Simulation summary

PBE+D3 gives Mg₂Cd₂O₃S (P4/mmm) (remark: doubtful: the gap is so narrow that the bands may be inverted) an orientationally averaged effective hole mass (harmonic average) of 0.561 m₀.

LAK predicts that Zr5Te4 (I4/m) (remark: doubtful: it includes the strain energy of another functional's geometry) has a ΔEf of -0.82 eV atom⁻¹.

PBE predicts that Ta3Co2NiSi3 (P3m1) has a ρ of 9.758 g/cm³, an average nearest-neighbor distance of 2.399 Å, an a-axis length of 3.954 Å, a cell length c of 10.10 Å and a mean Ta-site bond distance (CN = 10) of 2.728 Å.

PBE predicts that BiNbSe₄ (Cmmm) has an a-axis length of 9.383 Å, a unit cell dimension b of 9.511 Å, a cell length c of 3.868 Å, a ρ of 5.943 g/cm³ and an average nearest-neighbor distance of 2.634 Å.

PET-OMAD-S+D3(BJ) (machine-learned potential) predicts that 2H-SnS2 (P-3m1) (+1.6% biaxial strain in the (0001) plane) has a V/N of 21.3 A^3/atom.

PBE predicts that LiScCu₂O₄ (P4/mmm) has a ΔEf of -1.60 eV atom⁻¹.

PBEsol gives zinc-blende ZnS (F-43m) (-2.4% biaxial strain in the (001) plane) a lowest optical-branch frequency at the BZ center (negative for an imaginary mode) of 285.7 1/cm.

PW91 predicts that YCuTi₂O₆ (Pmn2₁) has an orientationally averaged effective hole mass (harmonic average) of 5.186 m₀.

LDA predicts that TiW3 (P2/m) (+0.75% uniaxial strain along [001]) has an a-axis length of 2.721 Å, a unit cell dimension b of 4.386 Å, a cell length c of 5.191 Å, a ρ of 16.34 g/cm³, an average nearest-neighbor distance of 2.687 Å and a minimum distance from Ti to its nearest neighbors of 2.699 Å.

PBE+D4 predicts that BAl₃Sb₂As₂ (Amm2) has a Voigt–Reuss–Hill shear modulus of 40.03 GPa, a VRH Young's modulus of 100.8 GPa, a ν (Hill average) of 0.259, a Vickers hardness predicted by an empirical model of 6.045 GPa, an isotropic aggregate VP of 5.327 km/s and a speed of sound (shear waves, polycrystal) of 3.040 km/s.

PET-OMAD-S+D3(BJ) (machine-learned potential) predicts that cubic indium nitride has a Voigt–Reuss–Hill shear modulus of 50.96 GPa, a VRH Young's modulus of 136.1 GPa, an E − EWZ of 8.74 meV/atom, a ν (Hill average) of 0.335, a Vickers hardness predicted by an empirical model of 7.695 GPa and an isotropic aggregate VP of 5.412 km/s. When InN (P63mc) is measured, the Vickers hardness is 11.2 GPa.

PBEsol predicts that ordered Cd₀.₂₅Zn₀.₇₅Se (P4̄3m) has a Voigt–Reuss–Hill shear modulus of 23.75 GPa, a VRH Young's modulus of 63.05 GPa, a C11 of 80.39 GPa, a C12 of 51.15 GPa and a C44 of 32.88 GPa.